compound & symmetry & case & functional & remark & result \\
\hline
Y6In2O & Fm-3m & - & BEEF-vdW & - & electronic DOS in a window of about ±0.4 eV centered on the Fermi energy 0.912 states/eV per atom \\
monoclinic GeS4Se6Sn4 & No. 8 & - & r2SCAN+D3(BJ)-ATM & - & enthalpy of formation -0.4 eV per atom \\
MgPt2Al & I4/mmm & Ag substituting for Mg, 1 in 8 & TASK & - & electronic DOS in a window of about ±0.4 eV centered on the Fermi energy 0.229 states/eV per atom \\
cubic BaMnO6SrZr & No. 216 & - & DFT (PBEsol) & not the ground state & bulk modulus 177 GPa \\
hexagonal BCaSi & No. 187 & boron-site carbon (CB), 12.5% C substitution & r2SCAN meta-GGA & - & unit-cell edge length a 3.521 Å; c 4.373 Å; average distance from the dopant site to its 3 nearest neighbors 2.005 Å; ΔV_atom/V_atom -1.407 % \\
orthorhombic Hf2Si3Zr4 & No. 38 & - & PET-MAD-S 1.6 (machine-learned potential) & - & volume per atom 20 Å³ per atom \\
monoclinic C2TaTi & No. 10 & titanium-site tungsten (WTi) (site 2 of 2), 1/6 substitution & PET-OMat-S (machine-learned potential) & - & substitution energy E_sub 2.1 eV \\
cubic CHf2Ru6(111) surface & No. 225 & 4.6 Å thick & PBEsol+DMFT & - & maximum dynamically screened moment of a d shell in the paramagnetic state 0.205 Bohr magnetons; largest instantaneous d-shell moment m_inst 1.556 Bohr magnetons; mass enhancement m*/m 1.196 \\
tetragonal Au3Sb2Sn & No. 139 & - & HSE06 hybrid DFT & - & calculated bandgap energy 0.0 eV \\
cubic AlCr6P & No. 200 & chromium-site copper (CuCr), 1/24 substitution & r2SCAN meta-GGA & - & unit-cell edge length a 4.500 Å; average distance from the dopant site to its 14 nearest neighbors 2.629 Å; ΔV_atom/V_atom 0.504 % \\
trigonal Co2Fe3Ni6Pt & No. 156 & - & MACE-MPA-0 (machine-learned potential) & - & stiffness matrix element C44 67.81 GPa; ν (Hill average) 0.311 \\
monoclinic Ni3Se4Te2(010) surface & No. 12 & 5.5 Å thick & HSE03 & doubtful: it includes the strain energy of another functional's geometry & specific surface energy 0.5 J/m^2 \\
cubic H6OsSr2 & No. 225 & neutral strontium vacancy defect (VSr), 72 atoms per supercell, pure elements as reference & DFT (PBEsol) & - & ΔE_f 6.0 eV \\
UBi2O6 & P-3m1 & (11-20) surface, 7.8 Å film & DFT (PBEsol) & - & calculated direct band gap 1.541 eV \\
tetragonal CoNi2(001) surface & No. 141 & 5.2 Å thick & DFT (PBEsol) & - & net magnetization 1.1 μB per atom \\
Cd5S3Te2 & R3m & - & PET-MAD-S 1.6 (machine-learned potential) & - & bulk modulus 49 GPa \\
La2Ni2Ga & C2/c & (100) surface, 13.6 Å film & HSE12 & doubtful: it includes the strain energy of another functional's geometry & specific surface energy 0.8 J/m^2 \\
trigonal MgPd3Sc2 & No. 164 & - & MACE-MPA-0 (machine-learned potential) & - & G_VRH 30.66 GPa; Hill Young's modulus E_H 82.86 GPa; stiffness matrix element C11 144.7 GPa; stiffness matrix element C12 72.69 GPa; stiffness matrix element C13 61.67 GPa; stiffness matrix element C33 154.1 GPa \\
monoclinic Ca2HfO6Pb(010) surface & No. 14 & 11.6 Å thick & HISS & - & valence band maximum below the vacuum level 7.7 eV \\
rhombohedral Al2B4N5P & No. 146 & - & DFT-LDA & - & electron band mass 0.78 m_0 \\
trigonal GeSeTe & No. 156 & two-dimensional crystal, 4L & HSE06+D3(BJ) & doubtful & work function φ 5.3 eV \\
cubic GaNi4Sc & No. 216 & neutral gallium vacancy defect (VGa), 24 atoms per supercell, pure elements as reference & DFT-LDA & doubtful: it includes the strain energy of another functional's geometry & ΔE_f 2.4 eV \\
rhombohedral Al2Cu3Pt2(11-20) surface & No. 160 & 4.1 Å thick & r2SCAN meta-GGA & - & work function φ 4.7 eV \\
monoclinic Mg5NiO6 & No. 12 & - & HSE06 hybrid DFT & - & calculated largest gap near E_F 5.194 eV; calculated occupied-unoccupied gap 5.194 eV; largest atomic spin magnetic moment 1.698 Bohr magnetons \\